Computed values

At the r2SCAN level, tetragonal TiFeCo₄Ge₂ (space group #123) shows a net spin moment of 1.0 μB/atom.
According to r2SCAN+rVV10, AgPbBiTe3 (space group Imm2) has a net spin moment of 0.0 μB/atom.
According to r2SCAN+D3, H5P3O5Cl4 (space group P1) has a net spin moment of 0.0 μB/atom.
According to r2SCAN+U, SrFe2F6 (space group Fddd) has a net spin moment of 0.9 μB/atom.